First-principles data

Compound  Symmetry  Case  Theory  Remark  Result  expt.
Hg4CdSe5  I-4m2  interstitial H  a hydrogen-like model (on r2SCAN+rVV10's band mass)  a hydrogen-like estimate  defect's deepest level, from the nearer band edge 0.00 eV; defect's donor level, below the conduction-band bottom 0.00 eV  -
Al4(P2S6)3  C2  -  G0W0@r2SCAN  -  calculated band gap by G0W0 3.82 eV  -
gallium selenide (GaSe)  P-62c  -  DFT-HSE06  -  calculated least direct gap 2.07 eV; calculated band gap with spin-orbit coupling 2.04 eV  GaSe (layered): band gap 2.05 eV (300 K, direct); GaSe (ε, P-6m2): smallest direct gap 2.03 eV (single crystal, optical absorption)
HgCdSi2As4  P2221  -  DFT-HSE06  -  calculated least direct gap 0.94 eV  -
hafnium tin fluoride (HfSn2F8)  C2/m  -  r2SCAN+rVV10  -  density 5.15 g/cm³; energy above competing phases 44 meV/atom; cohesive energy 5.05 eV/atom  -
Nb2NSe2  R-3m  -  r2SCAN+rVV10  the magnetic order is undecided  magnetic moment 0.07 μB/atom  -
Rb2Nb40Sb11Te4I2  Imm2  -  r2SCAN+rVV10  -  density 7.84 g/cm³; energy above competing phases 39 meV/atom; cohesive energy 5.80 eV/atom; states at Fermi level 0.40 per eV per atom  -
dysprosium ruthenium silicide (DyRuSi2)  Immm  -  DFT-r2SCAN  4f moments left out  magnetic moment 0.00 μB/atom  -